formula  space group  case  functional  remark  substitution energy [eV]
PdHfSi  Pnma  point defect Ta_{Hf}, on 1 of 16 sublattice sites  LDA  doubtful: it includes the strain energy of another functional's geometry  1.12
NbZrO4F  P2221  point defect Ta_{Zr}, on 1 of 4 sublattice sites  r2SCAN  -  3.60